Simulation summary

According to PBEsol+U, Ba₆Ru₂ON₆ [R3̄] has an ε(0) of 26.1.
At the r2SCAN+U level, FePO₄·H₂O [C2/c] (at 300 K) shows a force from third-order IFCs as % of that from second-order IFCs at classical thermal displacements of 15, a four-phonon percentage of the total scattering rate of heat-carrying phonons of 14 and a percentage contribution of tunneling to thermal conductivity of 7.
At the r2SCAN level, AgCd2GaS4 [Pmn21] shows a specific heat c at T = 300 K of 0.348 J/(g K).
According to r2SCAN, Hf₂ZrNi₄Sb₄ [I4̄2m] (at 600 K) has a frequency below which phonons contribute 50% of κ_L in 100 nm grains of 64 cm^-1 and a frequency below which phonons contribute 90% of κ_L in 100 nm grains of 155 cm^-1.
At the r2SCAN level, Na₅Gd₄Si₄O₁₆F [I4̄] (at 300 K) shows a lattice thermal conductivity κ_L in the a direction of 1.2 W/(m·K), a κ_L,b of 1.2 W/(m·K) and a κ_L,c of 1.6 W/(m·K).
At the r2SCAN level, Zr₃GaC [Cmcm] shows a total e–ph coupling constant of 0.44, a percentage of the electron-phonon coupling constant λ from the three lowest branches of 25 %, a superconducting transition temperature of 0.68 K, an anisotropic superconducting transition temperature of 0.76 K, a McMillan T_c of 0.77 K and an Allen–Dynes T_c of 0.79 K.
At the r2SCAN with spin–orbit coupling level, n-type carriers in Tl₂Te₃ [C2/c] (remark: The undoped crystal's own electrons and holes change the coefficient by 10 μV/K or more up to 10¹⁸ per cm³ at 600 K and up to 10¹⁹ at 900 K, and the second set's often at heavier doping and lower temperature too. Those values hang on the gap, and on giving electrons and holes the same relaxation time. r2SCAN usually makes a gap too narrow. HSE06 gives these bands a gap of 0.68 eV) shows a maximum PF/τ at 300 K of 13 ×10¹⁰ W/(m K² s), a maximum PF/τ at 600 K of 37 ×10¹⁰ W/(m K² s) and a maximum PF/τ at 900 K of 56 ×10¹⁰ W/(m K² s).
At the r2SCAN+rVV10 and r2SCAN level, SrMgTe2 [R-3m] shows an α_e of 1.31, a binding energy of the electron polaron of 36 meV, an electron polaron effective mass of 0.50 m_0, an α_h of 1.32, a binding energy E_pol of a hole polaron of 36 meV and a polaron mass for holes of 0.49 m_0.
According to r2SCAN+rVV10, Bi₂O₂(C₄O₄) [C2/m] has a vibrational free energy at 50 K of 100 meV atom⁻¹, a vibrational free energy at 100 K of 97 meV atom⁻¹, a vibrational free energy at 200 K of 86 meV atom⁻¹, a vibrational free energy at 298 K of 68 meV atom⁻¹, a vibrational free energy at 600 K of -17 meV atom⁻¹ and a vibrational free energy at 1000 K of -180 meV atom⁻¹.
According to r2SCAN+U, MnGaAlO4 [Cmcm] (at 300 K) has a force from third-order IFCs as % of that from second-order IFCs at classical thermal displacements of 16, a four-phonon percentage of the total scattering rate of heat-carrying phonons of 6 and a percentage contribution of tunneling to thermal conductivity of 2.
According to r2SCAN, Al₂GeSe [I4̄2d] has a fixed-lattice dE_CBM/dT at 300 K of -0.19 meV/K, a ZPR_c at fixed lattice constants of -39 meV and a CBM renormalization at 300 K without thermal expansion of -77 meV.
According to r2SCAN, Ca₃Ga₂P₄ [Pnnm] (at 600 K) has a median group speed of heat-carrying modes in the direction of best heat conduction of 2.6 km/s and a median lifetime of the phonons responsible for heat conduction along the easiest heat-flow direction of 4.0 ps.
According to r2SCAN+rVV10, vacancy-ordered double perovskite Cs₂HfI₆ has a constant-volume specific heat (Cv, 298 K) of 0.184 J/(g K).
According to r2SCAN and r2SCAN+rVV10, SnI₂O₆F₂ [P2₁] has an ε(0) of 10.2.
According to r2SCAN+rVV10, PtGeSeS2 [C2/m] has a root-mean-square displacement of platinum atoms along a at 298 K of 0.126 Å, a root mean square displacement (RMSD) of Pt along the crystallographic b axis at 298 K of 0.077 Å, an rms vibrational amplitude of platinum in the c direction at 298 K of 0.093 Å, a root-mean-square displacement of germanium atoms along a at 298 K of 0.136 Å, a root mean square displacement (RMSD) of Ge along the crystallographic b axis at 298 K of 0.085 Å and an rms vibrational amplitude of germanium in the c direction at 298 K of 0.102 Å.
At the r2SCAN level, CaZr(AsO₄)₂ [I4̄m2] (at 300 K) shows a phonon thermal conductivity (κ_ph) of 9.0 W/(m·K), a lattice thermal conductivity κ_pure of isotopically pure material of 9.0 W/(m·K), a lattice thermal conductivity at a crystallite size of 100 nm of 6.2 W/(m·K), a lattice thermal diffusivity (D_lat) of 3.7 mm²/s, an isochoric heat capacity per unit volume of 2.43 MJ/(m³ K) and a heat-capacity-weighted anharmonic linewidth (% of frequency) of 1.6.